Relaxed structures from a DFT study of Be on Si's site at the Si core of the basal 90° Shockley partial in SiC (P63mc)

They can include metastable forms and reference structures, such as a clean host or a free molecule. Learned potentials proposed many of the starting structures, and made any amorphous part.

The defect in the dipole's cell (BeC448Si447, charge +2), relaxed in r2SCAN:
896
Lattice="19.5527 -20.1928 -1.5565 17.7566 20.1928 1.5522 0 0 12.3107" pbc="T T T"
Si 8.974 -2.384 -0.185
C 8.889 -5.5 -0.064
C 17.566 -17.965 -0.009
Si 19.364 -17.341 -0.005
C 19.448 -15.45 -0.008
Si 15.94 -14.788 -0.006
Si 21.24 -14.825 -0.009
C 15.968 -12.902 -0.009
C 21.28 -12.923 -0.012
Si 14.208 -12.265 -0.011
Si 19.51 -12.288 -0.011
Si 24.851 -12.316 -0.019
C 14.205 -10.396 -0.013
C 19.519 -10.396 -0.011
C 24.864 -10.403 -0.014
Si 12.43 -9.781 -0.016
Si 17.742 -9.764 -0.011
Si 23.083 -9.761 -0.012
Si 28.432 -9.771 -0.016
C 12.413 -7.91 -0.02
C 17.721 -7.872 -0.011
C 23.077 -7.847 -0.01
C 28.44 -7.84 -0.011
Si 8.882 -7.347 -0.037
Si 14.172 -7.277 -0.013
Si 19.49 -7.243 -0.009
Si 24.859 -7.207 -0.009
Si 30.233 -7.22 -0.014
C 14.133 -5.401 -0.009
C 19.44 -5.351 -0.008
C 24.836 -5.289 -0.005
C 30.259 -5.301 -0.014
Si 10.644 -4.883 -0.019
Si 5.405 -4.81 -0.021
Si 15.877 -4.746 -0.006
Si 21.203 -4.712 -0.009
Si 32.079 -4.704 -0.006
Si 26.625 -4.622 0.018
C 10.654 -3.053 -0.008
C 5.484 -2.924 -0.017
C 15.781 -2.855 0.001
C 21.096 -2.814 -0.011
C 32.159 -2.794 -0.005
Si 13.993 -2.252 0.004
Si 3.783 -2.238 0.013
Si 19.274 -2.201 -0.005
Si 30.378 -2.152 -0.008
Si 24.675 -2.128 0.002
C 13.795 -0.365 0.029
C 19.076 -0.314 -0.002
C 35.982 -0.303 -0.001
C 30.647 -0.248 -0.019
C 26.59 -2.669 0.058
C 4.044 -0.346 0.074
Si 5.927 0.243 0.125
Si 11.996 0.229 0.072
Si 27.242 0.563 0.344
Si 9.407 0.205 1.203
C 8.069 -3.025 1.362
Si 25.13 0.537 1.397
C 8.969 2.095 1.414
C 20.219 -17.98 1.538
Si 22.033 -17.363 1.54
C 22.113 -15.468 1.532
C 16.803 -15.43 1.531
Si 23.916 -14.855 1.523
Si 18.584 -14.805 1.53
C 13.326 -12.874 1.528
C 18.621 -12.911 1.528
C 23.95 -12.943 1.522
Si 16.858 -12.276 1.528
Si 22.176 -12.299 1.526
C 11.55 -10.401 1.524
C 16.859 -10.395 1.527
C 22.189 -10.397 1.527
C 27.538 -10.415 1.522
Si 9.773 -9.797 1.52
Si 15.085 -9.769 1.526
Si 20.408 -9.763 1.528
Si 25.759 -9.763 1.525
C 9.765 -7.936 1.51
C 15.064 -7.888 1.525
C 20.392 -7.862 1.529
C 25.761 -7.838 1.529
Si 11.53 -7.318 1.525
Si 16.826 -7.254 1.529
Si 22.168 -7.23 1.529
Si 27.547 -7.201 1.53
C 6.253 -5.453 1.516
C 11.51 -5.459 1.529
C 16.777 -5.369 1.532
C 22.124 -5.331 1.53
C 27.556 -5.274 1.538
Si 8.027 -4.873 1.457
Si 13.243 -4.783 1.529
Si 18.53 -4.726 1.532
Si 23.896 -4.682 1.528
Si 29.381 -4.673 1.536
C 2.878 -2.869 1.544
C 13.171 -2.893 1.542
C 18.424 -2.831 1.536
C 23.794 -2.781 1.525
C 29.452 -2.769 1.544
Si 6.368 -2.356 1.527
Si 11.398 -2.309 1.527
Si 16.618 -2.216 1.542
Si 21.955 -2.18 1.527
Si 33.111 -2.184 1.54
C 21.736 -0.293 1.516
C 33.342 -0.285 1.526
Si 19.921 0.329 1.533
Si 35.154 0.338 1.538
C 19.743 2.219 1.537
C 24.926 2.384 1.541
Si 5.177 2.794 1.546
Si 10.756 2.756 1.516
Si 16.164 2.821 1.545
Si 21.481 2.867 1.532
C 5.244 4.695 1.537
C 10.69 4.658 1.531
C 16.076 4.711 1.541
C 21.406 4.748 1.538
C 31.92 4.784 1.547
Si 7.054 5.303 1.509
Si 12.472 5.313 1.539
Si 17.844 5.355 1.54
Si 23.151 5.411 1.54
Si 28.426 5.477 1.545
C 7.075 7.226 1.527
C 12.446 7.224 1.541
C 17.803 7.25 1.541
C 23.123 7.286 1.54
C 28.427 7.334 1.54
Si 10.655 7.848 1.538
Si 16.015 7.869 1.542
Si 21.343 7.891 1.54
Si 26.651 7.929 1.541
C 10.658 9.768 1.542
C 16.007 9.764 1.544
C 21.329 9.767 1.54
C 26.644 9.785 1.534
Si 14.229 10.399 1.544
Si 19.557 10.398 1.542
Si 24.866 10.39 1.537
C 14.247 12.309 1.547
C 19.569 12.288 1.545
C 24.865 12.255 1.534
Si 16.037 12.928 1.547
Si 21.345 12.901 1.542
C 21.384 14.783 1.544
Si 27.665 -2.104 1.587
C 11.159 -0.42 1.593
C 1.326 -0.316 1.556
C 16.412 -0.33 1.561
Si 3.142 0.302 1.571
Si 14.582 0.286 1.585
Si 29.943 0.4 1.564
C 3.343 2.193 1.554
C 14.393 2.178 1.55
C 30.088 2.291 1.563
Si 31.861 2.905 1.554
Si 26.662 3.019 1.577
C 26.667 4.864 1.564
C 16.087 14.825 1.551
Si 17.885 15.45 1.551
C 17.99 17.348 1.558
Si 16.242 17.992 1.557
C 28.188 -0.241 1.721
C 6.74 -0.522 1.76
C 8.274 -0.525 2.472
Si 8.806 -2.355 2.906
Si 8.882 -7.334 3.044
C 8.877 -5.475 3.019
Si 10.617 -4.827 3.049
Si 24.691 -2.129 3.035
C 24.425 -0.239 2.988
Si 22.58 0.363 3.037
Si 7.941 2.717 2.973
C 7.953 4.639 3.027
C 17.562 -17.963 3.075
Si 19.36 -17.34 3.076
C 19.445 -15.448 3.071
Si 15.952 -14.772 3.069
Si 21.238 -14.824 3.069
C 15.976 -12.892 3.068
C 21.278 -12.922 3.066
Si 14.211 -12.265 3.068
Si 19.51 -12.287 3.068
Si 24.853 -12.318 3.059
C 14.207 -10.397 3.066
C 19.519 -10.396 3.068
C 24.865 -10.404 3.063
Si 12.433 -9.786 3.063
Si 17.742 -9.764 3.067
Si 23.083 -9.763 3.066
Si 28.432 -9.77 3.063
C 12.419 -7.921 3.059
C 17.721 -7.872 3.068
C 23.076 -7.849 3.068
C 28.44 -7.838 3.07
Si 14.174 -7.278 3.063
Si 19.49 -7.242 3.068
Si 24.857 -7.21 3.067
Si 30.232 -7.217 3.077
C 14.136 -5.403 3.064
C 19.441 -5.35 3.07
C 24.832 -5.294 3.066
C 30.258 -5.295 3.087
Si 5.405 -4.815 3.066
Si 15.877 -4.744 3.071
Si 21.204 -4.711 3.069
Si 32.082 -4.704 3.079
Si 26.62 -4.641 3.062
C 5.489 -2.938 3.074
C 10.575 -2.933 3.057
C 15.778 -2.851 3.078
C 21.099 -2.812 3.07
C 32.17 -2.802 3.088
C 26.573 -2.704 3.05
Si 3.777 -2.247 3.084
Si 13.984 -2.246 3.086
Si 19.278 -2.201 3.074
Si 30.404 -2.124 3.083
C 13.711 -0.365 3.14
C 3.961 -0.349 3.115
C 19.088 -0.314 3.076
C 35.98 -0.301 3.09
C 30.803 -0.247 3.059
Si 5.76 0.24 3.149
Si 0.492 0.322 3.102
Si 17.269 0.312 3.088
Si 32.557 0.368 3.08
C 6.063 2.13 3.07
C 11.669 2.12 3.087
C 17.087 2.204 3.082
C 22.368 2.246 3.075
C 32.708 2.258 3.084
C 27.535 2.389 3.115
Si 13.46 2.781 3.09
Si 18.839 2.843 3.076
Si 24.074 2.94 3.079
Si 34.485 2.876 3.083
Si 29.285 3.02 3.086
C 13.383 4.68 3.08
C 18.752 4.728 3.079
C 24.037 4.805 3.09
C 29.302 4.863 3.078
Si 9.759 5.275 3.065
Si 15.162 5.334 3.081
Si 20.507 5.375 3.077
Si 25.781 5.467 3.09
Si 31.074 5.451 3.082
C 9.758 7.205 3.075
C 15.126 7.237 3.081
C 20.469 7.262 3.079
C 25.771 7.324 3.083
Si 7.977 7.856 3.07
Si 13.335 7.857 3.082
Si 18.686 7.879 3.08
Si 23.994 7.913 3.08
Si 29.313 7.935 3.079
C 13.333 9.765 3.083
C 18.673 9.765 3.081
C 23.982 9.775 3.077
Si 11.553 10.411 3.082
Si 16.898 10.399 3.083
Si 22.209 10.395 3.079
C 11.567 12.337 3.087
C 16.915 12.298 3.086
C 22.215 12.273 3.08
Si 13.364 12.944 3.087
Si 18.697 12.919 3.085
Si 23.988 12.873 3.073
C 13.406 14.848 3.091
C 18.746 14.809 3.089
Si 20.534 15.429 3.086
Si 15.218 15.463 3.092
C 15.317 17.365 3.096
Si 18.9 17.979 3.099
Si 11.826 0.221 3.188
Si 27.866 0.583 3.365
Si 8.338 0.214 4.295
C 8.055 -3.004 4.496
Si 29.967 0.568 4.508
C 8.796 2.081 4.504
C 20.215 -17.979 4.615
Si 22.029 -17.361 4.616
C 22.111 -15.466 4.607
C 16.797 -15.432 4.61
Si 23.915 -14.853 4.599
Si 18.58 -14.807 4.61
C 13.324 -12.878 4.606
C 18.619 -12.913 4.608
C 23.95 -12.942 4.598
Si 16.857 -12.276 4.608
Si 22.176 -12.299 4.604
C 11.55 -10.404 4.602
C 16.859 -10.395 4.608
C 22.189 -10.398 4.605
C 27.537 -10.415 4.599
Si 9.773 -9.799 4.596
Si 15.085 -9.768 4.605
Si 20.408 -9.763 4.606
Si 25.759 -9.764 4.602
C 9.766 -7.939 4.582
C 15.064 -7.887 4.604
C 20.394 -7.861 4.607
C 25.758 -7.837 4.606
Si 11.529 -7.316 4.589
Si 16.825 -7.254 4.607
Si 22.17 -7.229 4.607
Si 27.542 -7.195 4.608
C 6.254 -5.459 4.598
C 11.508 -5.454 4.582
C 16.776 -5.369 4.609
C 22.13 -5.326 4.607
C 27.531 -5.257 4.615
Si 8.019 -4.864 4.556
Si 13.249 -4.794 4.603
Si 18.53 -4.727 4.61
Si 23.905 -4.679 4.604
Si 29.332 -4.622 4.609
C 2.88 -2.864 4.625
C 13.185 -2.915 4.613
C 18.424 -2.832 4.613
C 23.825 -2.764 4.6
C 29.323 -2.634 4.608
Si 11.416 -2.362 4.626
Si 6.372 -2.297 4.61
Si 16.62 -2.217 4.617
Si 21.968 -2.183 4.605
Si 33.112 -2.176 4.622
Si 27.384 -2.111 4.634
C 16.426 -0.331 4.624
C 21.764 -0.294 4.596
C 33.332 -0.279 4.637
Si 14.607 0.288 4.641
Si 19.925 0.331 4.611
Si 35.142 0.341 4.634
Si 25.134 0.408 4.562
C 3.357 2.188 4.639
C 14.409 2.18 4.623
C 19.741 2.219 4.618
C 24.974 2.292 4.608
C 30.147 2.41 4.616
Si 10.686 2.683 4.599
Si 5.197 2.78 4.631
Si 16.172 2.824 4.621
Si 21.476 2.869 4.611
Si 26.67 3.012 4.618
Si 31.9 2.954 4.618
C 10.657 4.617 4.611
C 5.251 4.685 4.617
C 16.08 4.713 4.619
C 21.405 4.749 4.618
C 31.941 4.819 4.62
C 26.666 4.854 4.627
Si 7.061 5.29 4.589
Si 12.455 5.293 4.616
Si 17.846 5.356 4.618
Si 23.146 5.418 4.619
Si 28.428 5.473 4.62
C 7.078 7.218 4.605
C 12.437 7.213 4.618
C 17.804 7.25 4.619
C 23.12 7.289 4.621
C 28.427 7.33 4.619
Si 10.653 7.849 4.615
Si 16.016 7.869 4.619
Si 21.342 7.893 4.619
Si 26.651 7.929 4.619
C 10.657 9.769 4.62
C 16.008 9.765 4.621
C 21.328 9.768 4.618
C 26.644 9.783 4.613
Si 14.229 10.401 4.622
Si 19.556 10.398 4.621
Si 24.867 10.392 4.614
C 14.248 12.311 4.626
C 19.568 12.288 4.623
C 24.866 12.26 4.611
Si 16.038 12.929 4.626
Si 21.344 12.901 4.62
C 16.088 14.826 4.63
C 21.383 14.781 4.623
Si 17.886 15.451 4.63
C 17.991 17.35 4.638
Si 16.242 17.993 4.639
C 6.589 -0.402 4.69
C 1.34 -0.316 4.651
C 26.875 -0.26 4.665
Si 3.169 0.298 4.673
C 11.029 -0.533 4.837
C 9.485 -0.553 5.513
Si 8.974 -2.384 5.97
C 19.444 -15.451 6.15
Si 15.935 -14.789 6.147
Si 21.238 -14.826 6.147
C 15.967 -12.903 6.145
C 21.279 -12.924 6.144
Si 14.206 -12.267 6.146
Si 19.509 -12.289 6.146
Si 24.851 -12.316 6.136
C 14.204 -10.397 6.144
C 19.519 -10.397 6.145
C 24.863 -10.403 6.141
Si 12.43 -9.782 6.141
Si 17.742 -9.764 6.146
Si 23.082 -9.763 6.144
Si 28.432 -9.77 6.139
C 12.413 -7.911 6.136
C 17.722 -7.872 6.146
C 23.074 -7.851 6.145
C 28.438 -7.836 6.145
Si 8.882 -7.347 6.119
Si 14.172 -7.278 6.143
Si 19.491 -7.243 6.146
Si 24.854 -7.213 6.145
Si 30.228 -7.211 6.142
C 8.889 -5.5 6.092
C 14.133 -5.402 6.146
C 19.441 -5.35 6.148
C 24.826 -5.298 6.149
C 30.247 -5.282 6.142
Si 10.644 -4.883 6.136
Si 5.405 -4.81 6.135
Si 15.877 -4.746 6.149
Si 21.205 -4.711 6.146
Si 32.068 -4.69 6.148
C 10.653 -3.053 6.147
C 5.484 -2.924 6.138
C 21.102 -2.811 6.145
C 32.132 -2.775 6.147
Si 30.343 -2.11 6.142
C 24.393 -0.256 6.145
C 30.58 -0.204 6.137
Si 22.536 0.37 6.149
C 11.695 2.121 6.142
C 27.532 2.377 6.15
Si 7.952 2.72 6.092
Si 24.09 2.935 6.131
C 7.957 4.642 6.126
Si 9.759 5.278 6.145
Si 7.977 7.856 6.147
C 17.553 -17.965 6.153
Si 19.358 -17.342 6.154
Si 26.613 -4.649 6.171
C 15.781 -2.855 6.156
C 26.555 -2.718 6.205
Si 13.993 -2.252 6.158
Si 3.783 -2.237 6.169
Si 19.276 -2.201 6.151
Si 24.679 -2.158 6.165
C 13.795 -0.365 6.183
C 4.045 -0.346 6.231
C 19.086 -0.314 6.155
C 35.976 -0.302 6.172
Si 11.996 0.229 6.227
Si 0.481 0.323 6.18
Si 17.257 0.312 6.167
Si 32.465 0.385 6.15
Si 27.495 0.573 6.158
C 6.095 2.139 6.186
C 17.084 2.203 6.163
C 22.376 2.249 6.153
C 32.681 2.263 6.164
Si 13.472 2.793 6.153
Si 18.837 2.842 6.158
Si 34.473 2.874 6.165
Si 29.294 3.002 6.151
C 13.387 4.687 6.155
C 18.751 4.727 6.158
C 24.044 4.794 6.154
C 29.296 4.848 6.16
Si 15.164 5.337 6.156
Si 20.506 5.375 6.157
Si 31.07 5.446 6.158
Si 25.788 5.456 6.165
C 9.759 7.207 6.152
C 15.127 7.239 6.157
C 20.468 7.261 6.158
C 25.773 7.316 6.159
Si 13.335 7.856 6.156
Si 18.685 7.879 6.158
Si 23.996 7.91 6.158
Si 29.312 7.931 6.158
C 13.333 9.764 6.159
C 18.673 9.765 6.16
C 23.984 9.773 6.154
Si 11.554 10.409 6.16
Si 16.898 10.399 6.161
Si 22.21 10.394 6.157
C 11.57 12.331 6.166
C 16.915 12.299 6.165
C 22.215 12.272 6.158
Si 13.365 12.945 6.167
Si 18.697 12.919 6.163
Si 23.989 12.87 6.152
C 13.407 14.85 6.174
C 18.747 14.811 6.167
Si 20.534 15.431 6.165
Si 15.217 15.465 6.171
C 15.316 17.366 6.178
Si 18.902 17.98 6.181
Si 5.928 0.243 6.281
Si 9.407 0.205 7.358
C 8.069 -3.025 7.518
Si 8.028 -4.873 7.612
C 8.969 2.095 7.569
C 20.217 -17.982 7.693
Si 22.033 -17.364 7.695
C 22.112 -15.468 7.687
C 16.79 -15.435 7.687
Si 23.916 -14.855 7.679
Si 18.576 -14.809 7.686
C 13.323 -12.883 7.684
C 18.617 -12.914 7.684
C 23.95 -12.943 7.678
Si 16.853 -12.281 7.684
Si 22.176 -12.3 7.682
C 11.55 -10.405 7.68
C 16.858 -10.398 7.684
C 22.189 -10.398 7.683
C 27.538 -10.414 7.677
Si 9.773 -9.8 7.676
Si 15.085 -9.771 7.683
Si 20.408 -9.765 7.684
Si 25.759 -9.764 7.68
C 9.765 -7.938 7.665
C 15.064 -7.89 7.681
C 20.392 -7.863 7.685
C 25.759 -7.839 7.684
Si 11.53 -7.319 7.68
Si 16.825 -7.254 7.684
Si 22.167 -7.233 7.685
Si 27.544 -7.201 7.688
C 6.254 -5.454 7.671
C 11.51 -5.46 7.684
C 16.776 -5.369 7.687
C 22.123 -5.333 7.686
C 27.545 -5.274 7.697
Si 13.243 -4.783 7.685
Si 18.53 -4.727 7.687
Si 23.895 -4.691 7.689
Si 29.359 -4.655 7.691
C 2.878 -2.87 7.7
C 13.171 -2.893 7.697
C 18.423 -2.832 7.689
C 23.797 -2.784 7.691
C 29.399 -2.73 7.695
Si 6.369 -2.357 7.683
Si 11.397 -2.309 7.682
Si 16.617 -2.217 7.697
Si 21.955 -2.188 7.69
Si 33.084 -2.177 7.693
Si 27.583 -2.101 7.714
C 11.159 -0.42 7.748
C 1.329 -0.317 7.714
C 16.409 -0.331 7.713
C 21.745 -0.295 7.691
C 33.279 -0.277 7.696
C 27.849 -0.21 7.722
Si 3.144 0.302 7.728
Si 14.58 0.285 7.738
Si 19.915 0.33 7.696
Si 35.125 0.341 7.703
Si 24.979 0.529 7.673
Si 29.798 0.461 7.696
C 3.344 2.193 7.71
C 14.393 2.178 7.705
C 19.748 2.219 7.696
C 24.965 2.337 7.689
C 30.056 2.313 7.702
Si 5.178 2.794 7.702
Si 10.756 2.756 7.671
Si 16.163 2.821 7.701
Si 21.484 2.872 7.695
Si 31.843 2.91 7.699
Si 26.71 2.984 7.741
C 5.244 4.695 7.692
C 10.69 4.658 7.686
C 16.075 4.711 7.697
C 21.408 4.749 7.696
C 26.669 4.835 7.697
C 31.912 4.785 7.699
Si 7.054 5.303 7.665
Si 12.472 5.313 7.694
Si 17.843 5.356 7.696
Si 23.154 5.406 7.698
Si 28.428 5.466 7.703
C 7.075 7.226 7.682
C 12.445 7.224 7.696
C 17.802 7.25 7.697
C 23.125 7.28 7.696
C 28.427 7.324 7.697
Si 10.655 7.848 7.693
Si 16.014 7.869 7.698
Si 21.345 7.889 7.696
Si 26.653 7.924 7.697
C 10.657 9.769 7.697
C 16.007 9.765 7.699
C 21.331 9.765 7.696
C 26.645 9.781 7.69
Si 14.228 10.4 7.7
Si 19.558 10.397 7.698
Si 24.867 10.389 7.692
C 14.247 12.31 7.705
C 19.57 12.288 7.701
C 24.865 12.254 7.689
Si 16.037 12.929 7.704
Si 21.346 12.901 7.698
C 16.086 14.827 7.709
C 21.385 14.782 7.7
Si 17.885 15.45 7.708
C 17.988 17.349 7.717
Si 16.239 17.994 7.717
C 6.741 -0.522 7.916
C 8.275 -0.525 8.627
Si 8.807 -2.355 9.061
Si 7.941 2.717 9.128
C 17.552 -17.966 9.225
Si 19.356 -17.341 9.228
C 19.442 -15.45 9.225
Si 15.938 -14.787 9.227
Si 21.236 -14.825 9.223
C 15.968 -12.903 9.224
C 21.277 -12.923 9.221
Si 14.206 -12.27 9.224
Si 19.508 -12.289 9.223
Si 24.853 -12.318 9.214
C 14.206 -10.401 9.221
C 19.518 -10.397 9.223
C 24.865 -10.404 9.219
Si 12.432 -9.787 9.218
Si 17.741 -9.766 9.223
Si 23.083 -9.763 9.221
Si 28.431 -9.77 9.219
C 12.419 -7.922 9.213
C 17.721 -7.873 9.223
C 23.076 -7.849 9.223
C 28.438 -7.837 9.227
Si 8.882 -7.334 9.199
Si 14.174 -7.279 9.218
Si 19.489 -7.244 9.224
Si 24.858 -7.211 9.223
Si 30.229 -7.215 9.228
C 8.877 -5.476 9.175
C 14.136 -5.403 9.219
C 19.439 -5.352 9.226
C 24.834 -5.294 9.225
C 30.249 -5.29 9.236
Si 5.406 -4.816 9.221
Si 10.617 -4.827 9.204
Si 15.876 -4.744 9.226
Si 21.202 -4.715 9.226
Si 32.07 -4.696 9.231
Si 26.622 -4.632 9.232
C 5.49 -2.938 9.229
C 10.575 -2.933 9.212
C 15.777 -2.851 9.233
C 21.094 -2.817 9.226
C 32.137 -2.783 9.238
C 26.58 -2.687 9.234
Si 3.778 -2.248 9.238
Si 13.983 -2.246 9.241
Si 19.272 -2.202 9.229
Si 24.7 -2.159 9.216
Si 30.348 -2.143 9.244
C 19.073 -0.316 9.228
C 24.467 -0.261 9.214
C 35.975 -0.302 9.239
C 30.575 -0.233 9.236
Si 17.261 0.312 9.241
Si 22.554 0.367 9.232
Si 32.478 0.383 9.236
C 6.064 2.13 9.225
C 11.668 2.12 9.242
C 17.086 2.204 9.236
C 22.386 2.247 9.233
C 32.664 2.258 9.242
Si 13.459 2.781 9.245
Si 18.837 2.844 9.233
Si 34.465 2.873 9.24
Si 29.23 2.985 9.239
C 7.953 4.639 9.182
C 13.382 4.68 9.236
C 18.751 4.729 9.233
C 24.049 4.789 9.24
C 29.297 4.84 9.242
Si 9.759 5.275 9.22
Si 15.161 5.334 9.237
Si 20.506 5.376 9.234
Si 25.797 5.445 9.247
Si 31.061 5.439 9.238
C 9.758 7.205 9.23
C 15.125 7.238 9.236
C 20.468 7.262 9.234
C 25.776 7.308 9.236
Si 7.977 7.856 9.225
Si 13.334 7.857 9.237
Si 18.685 7.879 9.235
Si 23.999 7.907 9.234
Si 29.311 7.928 9.237
C 13.331 9.766 9.239
C 18.673 9.765 9.236
C 23.985 9.77 9.231
Si 11.552 10.413 9.237
Si 16.898 10.399 9.238
Si 22.212 10.393 9.234
C 11.564 12.342 9.24
C 16.916 12.299 9.241
C 22.216 12.272 9.235
Si 13.362 12.95 9.241
Si 18.697 12.919 9.24
Si 23.989 12.872 9.228
C 18.747 14.809 9.244
C 13.398 14.858 9.245
Si 20.534 15.428 9.242
Si 15.211 15.468 9.246
C 13.71 -0.365 9.295
C 3.964 -0.35 9.269
Si 5.762 0.24 9.304
Si 11.826 0.22 9.343
Si 0.49 0.321 9.254
Be 27.554 0.644 9.324
C 27.521 2.37 9.259
Si 24.102 2.928 9.262
C 15.299 17.373 9.251
Si 18.901 17.979 9.255
Si 8.338 0.213 10.45
Si 9.773 -9.8 10.75
C 9.766 -7.94 10.737
Si 11.529 -7.316 10.743
C 11.508 -5.454 10.737
Si 8.019 -4.864 10.711
C 8.055 -3.004 10.652
C 21.722 -0.3 10.746
C 8.796 2.081 10.659
Si 7.062 5.29 10.744
C 20.216 -17.979 10.765
Si 22.03 -17.361 10.768
C 22.112 -15.466 10.761
C 16.794 -15.435 10.765
Si 23.916 -14.853 10.753
Si 18.579 -14.808 10.765
C 13.323 -12.884 10.764
C 18.618 -12.914 10.763
C 23.95 -12.942 10.753
Si 16.854 -12.28 10.763
Si 22.176 -12.299 10.759
C 11.55 -10.403 10.757
C 16.858 -10.398 10.761
C 22.189 -10.397 10.76
C 27.538 -10.415 10.754
Si 15.085 -9.769 10.76
Si 20.408 -9.763 10.761
Si 25.759 -9.763 10.758
C 15.063 -7.887 10.759
C 20.393 -7.862 10.762
C 25.759 -7.837 10.762
Si 16.825 -7.254 10.762
Si 22.17 -7.23 10.762
Si 27.541 -7.193 10.767
C 6.255 -5.459 10.753
C 16.775 -5.369 10.764
C 22.128 -5.329 10.764
C 27.534 -5.255 10.776
Si 13.249 -4.794 10.759
Si 18.529 -4.727 10.765
Si 23.904 -4.683 10.764
Si 29.338 -4.634 10.772
C 2.881 -2.864 10.779
C 13.185 -2.915 10.769
C 18.421 -2.833 10.768
C 23.819 -2.777 10.759
C 29.345 -2.673 10.78
Si 11.416 -2.362 10.782
Si 6.373 -2.298 10.766
Si 16.617 -2.217 10.772
Si 21.961 -2.186 10.761
Si 33.104 -2.182 10.77
Si 27.454 -2.048 10.806
C 6.59 -0.402 10.846
C 1.343 -0.318 10.801
C 16.421 -0.33 10.779
C 33.307 -0.282 10.764
Si 3.171 0.297 10.826
Si 14.605 0.288 10.796
Si 19.907 0.329 10.762
Si 35.135 0.339 10.774
Si 25.255 0.424 10.762
Si 29.981 0.527 10.79
C 3.358 2.187 10.793
C 14.408 2.18 10.778
C 19.741 2.219 10.769
C 24.992 2.292 10.783
C 30.067 2.342 10.791
Si 10.686 2.683 10.755
Si 5.198 2.78 10.785
Si 16.17 2.824 10.775
Si 21.478 2.87 10.772
Si 31.861 2.926 10.785
Si 26.705 2.978 10.793
C 10.657 4.617 10.766
C 5.251 4.684 10.772
C 16.08 4.713 10.774
C 21.406 4.75 10.77
C 26.672 4.838 10.793
C 31.915 4.793 10.78
Si 12.455 5.293 10.772
Si 17.845 5.357 10.773
Si 23.15 5.416 10.773
Si 28.428 5.459 10.784
C 7.078 7.218 10.76
C 12.437 7.213 10.773
C 17.804 7.251 10.774
C 23.122 7.287 10.771
C 28.429 7.322 10.777
Si 10.653 7.849 10.77
Si 16.016 7.87 10.774
Si 21.343 7.892 10.773
Si 26.654 7.921 10.775
C 10.657 9.769 10.774
C 16.007 9.765 10.776
C 21.329 9.767 10.773
C 26.644 9.778 10.767
Si 14.229 10.402 10.776
Si 19.557 10.397 10.776
Si 24.869 10.39 10.769
C 14.247 12.313 10.778
C 19.569 12.287 10.778
C 24.867 12.258 10.766
Si 16.037 12.93 10.779
Si 21.345 12.9 10.775
C 16.086 14.828 10.783
C 21.384 14.78 10.778
Si 17.885 15.451 10.784
C 17.987 17.351 10.791
Si 16.237 17.994 10.79
C 27.223 -0.17 10.894
C 11.03 -0.533 10.992
C 9.485 -0.553 11.669
C 24.327 -0.261 12.234
Si 7.952 2.72 12.247
Si 0.484 0.323 12.326
Si 17.254 0.312 12.322
Si 22.546 0.354 12.273
Si 32.512 0.375 12.307
C 6.095 2.139 12.341
C 11.695 2.121 12.298
C 17.082 2.203 12.316
C 22.372 2.244 12.299
C 32.679 2.254 12.317
Si 13.472 2.793 12.309
Si 18.836 2.842 12.312
Si 24.084 2.941 12.303
Si 34.474 2.872 12.319
C 7.957 4.642 12.282
C 13.387 4.687 12.311
C 18.751 4.728 12.311
C 24.039 4.804 12.305
C 29.295 4.83 12.326
Si 9.76 5.279 12.3
Si 15.165 5.337 12.311
Si 20.507 5.375 12.311
Si 31.061 5.436 12.322
Si 25.789 5.454 12.321
C 9.759 7.207 12.308
C 15.127 7.239 12.313
C 20.468 7.262 12.312
C 25.773 7.316 12.315
Si 7.977 7.856 12.302
Si 13.335 7.856 12.311
Si 18.685 7.879 12.313
Si 23.996 7.909 12.311
Si 29.312 7.932 12.313
C 13.334 9.764 12.313
C 18.673 9.765 12.314
C 23.984 9.773 12.309
Si 11.554 10.408 12.313
Si 16.898 10.399 12.315
Si 22.21 10.394 12.312
C 11.57 12.33 12.317
C 16.915 12.299 12.318
C 22.215 12.272 12.313
Si 13.365 12.945 12.318
Si 18.697 12.919 12.317
Si 23.989 12.87 12.307
C 18.747 14.811 12.321
C 13.406 14.851 12.321
Si 20.534 15.431 12.32
Si 15.216 15.465 12.323
C 15.312 17.368 12.327
Si 18.903 17.98 12.333
C 27.517 2.384 12.379
Si 29.252 2.972 12.357
